Calculated properties

According to PBEsol ΔSCF on r²SCAN+rVV10 geometries, a surface Ru atom (bonded to H and 9 Ru; level with the adsorbate-free surface's top heavy atom; one of 6 alike) beside reacted SiH3(NiPr2) (split into C6H14NSi (on Ru) and 3 × H (on Ru)) on bare Ru(0001) (coverage 0.99 per nm²) (remark: its lab check passed, but had no case like this; other products may be lower) has a core-level Ru 3d5/2 binding energy (from the Fermi level, calibrated to one measured line) of 279.69 eV and a core-level Ru 3d5/2 binding-energy shift (relative to the substrate's own line) of -0.30 eV.
According to LAK on r²SCAN geometries, an In atom (neighbours O at 2.10, 2.18, 2.19, 2.20, 2.24 and 2.35 Å; nearest metal In at 3.12 Å; 2.69 Å from the defect) at interstitial H (charge 0; as H on metal; nearest metals Zn at 1.8 Å, In at 2.0 Å, In at 2.7 Å, Zn at 2.9 Å and Zn at 3.6 Å) in amorphous In-Ga-Zn oxide (In:Ga:Zn = 5:1:3) (remark: a learned potential made the glass; the structure isn't a minimum in HSE06; the isotropic part lacks core polarization; this form is never the stable one in HSE06) has an isotropic ¹¹⁵In hyperfine coupling of -63.7 MHz, a principal ¹¹⁵In hyperfine value (smallest in size) of -62.2 MHz, a principal ¹¹⁵In hyperfine value (middle in size) of -63.9 MHz and a principal ¹¹⁵In hyperfine value (largest in size) of -65.1 MHz.
At the DFT-PBEsol level, Mn segregated to the Σ3(110) twist grain boundary of bcc Mo (one segregated atom for every 0.84 nm² of boundary) (remark: only its sign in r2SCAN was checked against measurements) shows a Rice-Wang change in the work of separation per solute atom (negative if embrittling) (solute at its most stable site on either fracture surface) of -0.17 eV.
At the TASK on r²SCAN geometries level, O-substituted InP (F-43m, 1.56% O occupancy on the P site, 3.1×10²⁰ cm⁻³) (ordered doping with neutral centers, lattice parameters constrained to undoped r2SCAN+rVV10 values, excluding spin-orbit coupling) (remark: not checked against measurements) shows a theoretical band gap of the undoped host of 1.835 eV.
According to HSE06 on r²SCAN geometries, an O atom (bonded to 1 In and 2 Ga; 3.53 Å from the defect) at interstitial H (charge +1; as a hydroxyl; nearest metals Ga at 2.5 Å, Zn at 2.5 Å, Zn at 2.9 Å, In at 3.1 Å and In at 3.4 Å) in low-density non-crystalline InGaZnO₄ (mass density 5.24 g/cm³) (remark: such values missed their lab check; a learned potential made the glass) has a quadrupole coupling C_Q of ¹⁷O of 6.67 MHz.
According to B2GP-PLYP-D3(BJ)//ωB97X-D3(BJ), the gas-phase dissociative electron attachment e⁻ + MoOCl(OtBu) → MoCl(OtBu) + O⁻ (remark: not checked against measurements) has a thermochemical threshold energy at 0 K of 5.59 eV.
According to r²SCAN+rVV10, Cu_4 cluster on the clean TiN(100) surface (most stable of the structures adsorbed flat) has a shortest Cu-Cu distance within the cluster of 2.32 Å, a shortest distance to a surface N atom of 2.07 Å, a net Bader charge on the cluster of -0.50 e, a net Hirshfeld spin moment on the cluster of 0.0 μB and an adhesion energy against the free cluster frozen in this shape (positive if bound) of 4.66 eV.
At the PBEsol on rescaled r²SCAN geometries level, a freestanding nanowire (growth direction [2-1-10], diameter 1.53 nm) of hexagonal Os (space group P6₃/mmc) (36-atom repeat unit, axial transport at 300 K) (remark: not checked against measurements) shows a ballistic conductance of 34.8 G₀, a ballistic conductance per cross-sectional area of 1.47 ×10¹⁵ S/m², a ratio to the bulk's ballistic conductance per area of 1.24 and a ratio to the bulk's conductivity (at the same constant relaxation time) of 0.835.
At the B2GP-PLYP-D3(BJ)//ωB97X-D3(BJ) level, the gas-phase dissociative ionization e⁻ + ZnH(iPr) → ZnH⁺ + iPr + 2 e⁻ (remark: not checked against measurements) shows a thermochemical threshold energy at 0 K of 10.49 eV.
According to DFT (LDA), (Ca, Zr)-codoped w-GaN with Ca on 8.33% and Zr on 8.33% of cation sites (film orientation (0001), -2% biaxial strain, single quasi-random Ga₄₀Ca₄Zr₄N₄₈ supercell, mono-domain) (remark: not checked against measurements) has an elastic constant C11 of 319 GPa, an elastic constant C12 of 158 GPa, an elastic constant C13 of 123 GPa, an elastic constant C33 of 337 GPa and an elastic constant C44 of 70 GPa.
At the PBE0-D3(BJ)//ωB97X-D3(BJ) level, the gas-phase dissociative ionization e⁻ + RhCp(CO)(N2) → RhCp(N2) + CO⁺ + 2 e⁻ (remark: not checked against measurements; a ground state's spin is unsure) shows a thermochemical threshold energy at 0 K of 16.24 eV.
According to ωB97M-V//ωB97X-D3(BJ), the reaction SiCl(NH₂)₃⁺(g) → Si(NH₂)₃(g) + Cl⁺(g) (remark: not checked against measurements) has a dissociation energy at 0 K of 9.19 eV.
According to transition-state theory on rev-vdW-DF2//r²SCAN+rVV10, the reaction [C2H3O2]* + MoOCl4 → Cl* + [C2H3O2]MoOCl3* at a full inhibitor layer of acetic acid (bound by AcOH + OH* → C2H3O2* + H2O; 5.4 per nm²), less one molecule per cell, on OH-terminated amorphous Al₂O₃ (7.2 OH nm⁻²) (1.11 nm² surface unit cell, gas-phase pressure of 10 Pa) (remark: not checked against measurements; one patch of a glass that a learned potential made; the reference layer relaxed to a lower form; the slab has a lower form; with estimated vibrations) has a log10 of the rate constant of the reaction from the adsorbed state in s⁻¹ (400 °C) of -1.7.
According to ωB97M-V//r²SCAN+rVV10, the reaction O-H* + MgCp2 → O-Mg(C5H5)* + CpH (first ligand exchange) on hydroxylated MgO (111) surface carrying 13.1 bridging OH per square nanometre (0.91 nm² supercell) (remark: r2SCAN+rVV10 missed its lab check on barriers; a higher saddle may lie on the way; crowded by its periodic images) has an activation barrier (from the adsorbed state) of 1.05 eV, a transition-state energy (relative to the separated reactants) of -0.45 eV, a reverse barrier (from the adsorbed products) of 0.84 eV and an overall barrier (largest rise from any state to a later one, desorption included) of 1.05 eV.
According to r²SCAN+rVV10, a Si atom (in H7NSi3; bonded to 3 H and N) of reacted trisilylamine (split into H7NSi3 (on Ni and Si), H (on Si) and H (on Ni)) on bare NiSi(010), in the setting Pnma, whose b is the shortest axis (coverage 0.89 per nm²) (remark: the thin slab distorts; the surface is metastable, as it has a lower form; other products may be lower) has a bond length Si-H of 1.48 Å, a bond length Si-N of 1.81 Å and a height above the adsorbate-free surface's top heavy atom of 2.9 Å.
At the ωB97M-V//ωB97X-D3(BJ) level, gaseous InMe2(OPh) (name: dimethyl(phenoxo)indium) (remark: not checked against measurements) shows a vertical ionization energy of 7.65 eV, an adiabatic ionization energy of 7.12 eV, an adiabatic electron affinity of 0.91 eV and an anion vertical detachment energy of 1.89 eV.
According to r²SCAN+rVV10, the reaction Si-O + H2 → Si-H + H-O of one molecule with one Si-O bond in a-SiOC (9 at.% C, H-free, Si₄₂C₁₀O₆₄ supercell) (TS for attack on Si with 4 O ligands, at one bond of length 1.67 Å selected for a low transition state, leaving O attached to 2 Si at 158° relative to the bond) (remark: the glass is a bond-switching model) has a Bader charge of the attacked Si of 3.21 e, a Bader charge of the leaving O of -1.52 e, a Bader charge of the molecule's attacking H of -0.43 e and a Bader charge of the transferred H of 0.38 e.
At the DD-PBE0 on HSE06 geometries level, the copper-nitrogen pair (CuZn–NO) in ZnO (q = 0, S = 1, approximate C1 symmetry) shows a net spin on all the Cu atoms of 0.78 electrons, a net spin on all the N atoms of 0.77 electrons, a net spin on all the O atoms of 0.33 electrons and a net spin on all the Zn atoms of 0.12 electrons.
At the DD-PBE0 level, O at an interstitial site in amorphous In-Ga-Zn oxide (In:Ga:Zn = 2:1:1 at. ratio) (site of a peroxide dumbbell at defect charge 0, one O lying 2.09 Å from Ga and 2.29 Å from In, its partner 2.18 and 2.19 Å from two In atoms, Fermi level at E_C, half of one O₂ molecule as reference) (remark: a learned potential made the glass; not checked against measurements, and a related check on crystals missed; one site in one model) shows a formation energy (charge 0) of 0.87 eV and a formation energy (charge -2) of -1.49 eV.
At the ωB97M-V/C-PCM//B3LYP-D4 level, the aqueous-phase Si-Si bond-breaking reaction of HF with SiH₂(OH)-Si(SiH₃)₂GeH₃ (a model compound for SiGe) (extra explicit waters: 3, etchant: 1 M, mechanism: associative, path: alternative to the lowest found) (remark: this method missed its lab check) shows a Gibbs energy barrier at 25 °C (largest rise from the reactants or any minimum reached first) of 76.5 kJ/mol.
At the DD-r²SCAN level, the carbon-hydrogen pair (C_Si–Hᵢ) in 4H-SiC (space group P6₃mc) (charge-state-specific ground-state geometry) (remark: not checked against measurements) shows a relaxation volume (charge -1, Fermi level at the valence band top) of -0.9 Å³, a relaxation volume (charge -1, Fermi level at the conduction band bottom) of -1.4 Å³, a slope of the formation energy with tensile biaxial strain in the (001) plane (charge -1, Fermi level at the valence band top) of -31 meV/%, a slope of the formation energy with tensile strain under uniaxial stress along [100] (charge -1, Fermi level at the valence band top, minimum over orientations) of -71 meV/% and a slope of the formation energy with tensile strain under uniaxial stress along [100] (charge -1, Fermi level at the valence band top, maximum over orientations) of 105 meV/%.
At the RPBE level, oxygen solute at the Σ7 CSL symmetric tilt boundary (321)[-111] in fcc iridium (one segregated atom for every 0.83 nm² of boundary) (remark: the same calculation in r2SCAN missed its lab check) shows a segregation energy from a substitutional site in bulk Ir (negative if bound) (most stable site) of -1.14 eV.
At the ωB97X-D3(BJ) level, the gas-phase protolysis transition state [IrF₆···HN(CH₃)₂]‡ leading to Ir(N(CH₃)₂)F₅ + HF (doublet reaction channel) (remark: spin-contaminated) shows a H-F distance (forming bond) of 0.97 Å and a H-F Mayer bond order (forming bond) of 0.83.
At the r²SCAN+rVV10 level, the reaction O-SiHMe(OEt)* + H2O → O-SiHMe(OH)* + EtOH (co-reactant's ligand exchange; following O-H* + SiHMe(OEt)2 → O-SiHMe(OEt)* + EtOH; the grafted Si is bonded to one O of the surface) on amorphous SiO₂ with a surface OH concentration of 4.1 per nm² (1.45 nm² supercell) (remark: one patch of a glass that a learned potential made) shows a Si-O distance at the transition state (a bond that the reaction forms) of 1.83 Å, a H-O distance at the transition state (a bond that the reaction forms, shorter of two) of 1.26 Å, a H-O distance at the transition state (a bond that the reaction forms, longer of two) of 1.49 Å, a O-H distance at the transition state (a bond that the reaction breaks, shorter of two) of 1.03 Å, a O-H distance at the transition state (a bond that the reaction breaks, longer of two) of 1.15 Å and a Si-O distance at the transition state (a bond that the reaction breaks) of 1.84 Å.
At the HSE06 on r²SCAN geometries level, interstitial H at the I2 stacking fault on (0001) in CdS (space group P63mc) (charge +1) (remark: not checked against measurements) shows a segregation energy (on the lowest site in the fault, negative if bound, from the side of the polar fault on which the guest's energy is lower) of -0.002 eV and a segregation energy (on the lowest site near the fault, negative if bound, from the side of the polar fault on which the guest's energy is lower) of -0.015 eV.
At the ωB97M-V//PBE0-D3(BJ) level, the gas-phase reaction WF6 + NH3 → WF5(NH2) + HF (remark: not checked against measurements; the barrier from the reactants' complex may be much higher) shows an activation enthalpy at 298 K (one step, from separated reactants) of 88.1 kJ/mol, a Gibbs energy of activation at 298 K and 1 bar (one step, from separated reactants) of 130 kJ/mol, a Gibbs energy of activation at 500 K and 1 bar (one step, from separated reactants) of 159 kJ/mol and a Gibbs energy of activation at 700 K and 1 bar (one step, from separated reactants) of 188 kJ/mol.
According to LAK on r²SCAN geometries, an O atom (bonded to 1 In and 3 Zn; 3.61 Å from the defect) at interstitial H (charge -1; as a hydroxyl; nearest metals Zn at 2.6 Å, In at 2.7 Å, In at 2.8 Å, Zn at 2.9 Å and Zn at 2.9 Å) in amorphous indium-zinc oxide (1:3 In:Zn) (remark: such values missed their lab check; a learned potential made the glass; it may ionize in a larger cell; metals trap two of the electrons, and in HSE06 such forms are almost never as stable as charge +1) has a quadrupole coupling C_Q of ¹⁷O of -2.23 MHz.
At the DFT (r2SCAN) level, an O atom (neighbours Ga at 1.84 Å (which has 3 O), Zn at 1.92 Å (4 O), Zn at 2.16 Å (4 O); 3.21 Å from the defect) at an O vacancy (charge +1; the missing O was bonded to 1 Ga and 3 Zn; nearest metals Ga at 1.6 Å, Zn at 2.3 Å, Zn at 2.4 Å, Zn at 2.5 Å and Ga at 3.5 Å) in amorphous gallium-zinc oxide (1:2 Ga:Zn) (remark: not checked against measurements; a learned potential made the glass; this form is never the stable one in HSE06) shows an isotropic ¹⁷O hyperfine coupling of -37.4 MHz, a principal ¹⁷O hyperfine value (smallest in size) of -24.8 MHz, a principal ¹⁷O hyperfine value (middle in size) of -25.1 MHz and a principal ¹⁷O hyperfine value (largest in size) of -62.5 MHz.
At the r²SCAN on r²SCAN+rVV10 geometries level, a vacuum-separated ZrO₂ (001) slab containing 6 cation planes and constructed from the non-centrosymmetric orthorhombic structure (space group Pca2_1) (polar axis along c, 1 H₂O adsorbed on each surface and 1 H⁺ transferred from the positive to the negative surface per 27 Å² cell) (remark: not checked against measurements; rough, as the bare film leaves this phase) shows an energy change from the bare film (per cell, taking up H2O, negative if favorable) of -3.005 eV.
At the r²SCAN + transition-state theory with a kT/h prefactor level, an O vacancy near an interface of the HfO₂/SiO₂/Si(110) stack (0.3 Å into the amorphous SiO2 from interface 1, the upper (110) face of Si against SiO2, total charge 0, reaction: Si-Si + H2 → Si-H + H-Si) (remark: one path at one site in one model; not checked against measurements) shows a log10 of the zero-point-corrected forward rate per second (at 125 °C) of -2.2, a log10 of the zero-point-corrected forward rate per second (at 400 °C) of 4.2, a log10 of the zero-point-corrected reverse rate per second (at 125 °C) of -15.9 and a log10 of the zero-point-corrected reverse rate per second (at 400 °C) of -3.9.
According to HISS, tantalum incorporated on the hafnium sublattice (TaHf) in orthorhombic HfO₂ (space group Pca2₁) (total magnetic moment 2 μB for q = -1 and 1 μB for q = -2) (remark: one charge is never the lowest (negative U)) has a mass-weighted displacement ΔQ between the charge states (-1/-2) of 8.72 amu^½ Å and a largest displacement of an atom between the charge states (-1/-2) of 0.57 Å.
According to rev-vdW-DF2, an ordered monolayer of the thiol C8H18S (R-SH → RS* + H*, R = octyl, H* on a surface anion) on bare AlN(10-10) (remark: not checked against measurements; a small difference, which magnifies errors) has a reaction energy per added molecule (on going from 2.59 to 3.24 per nm², negative if favourable) of -3.8 eV and a reaction energy per added molecule (on going from 3.24 to 4.32 per nm², negative if favourable) of -3.2 eV.